First-principles data

rhombohedral ordered In<sub>0.5</sub>Al<sub>1.5</sub>O<sub>3</sub> [R3] / HSE / calculated band gap 5.52 eV
monoclinic CsZr<sub>3</sub>Se<sub>6</sub> [Cm] / r²SCAN / calculated band gap 0.00 eV
hexagonal CsTh<sub>2</sub>As<sub>2</sub>P [P6<sub>3</sub>mc] / HSE06 with spin-orbit coupling / calculated band gap 1.17 eV
orthorhombic CaB<sub>4</sub>O<sub>7</sub> (calcium tetraborate) [Pnma] / DD-r2SCANH / calculated band gap 10.48 eV